Computed values

## PdSb2 in Pnnm, +1.2% uniaxial strain along [010]
hybrid DFT (HSE06) results
remark: without LO-TO splitting
top zone-centre optical mode: 205 cm⁻¹

## In₅P₂As₂Sb in Imm2
DFT (r2SCAN) results
aggregate shear-wave velocity V_S: 2.347 km/s
θ_D from elastic constants: 254.7 K